DFT results

formula  symmetry  system  method  density of states within about 0.4 eV of the Fermi energy [states/eV per atom]  spin polarisation of the electronic states near the Fermi level [%]  total magnetization of the cell [μB]  maximum local spin moment [μB]
Ni6PtCo  No. 123  neutral Pt vacancy, 32-atom cell  SOGGA  1.406  -63.62  23.82  1.852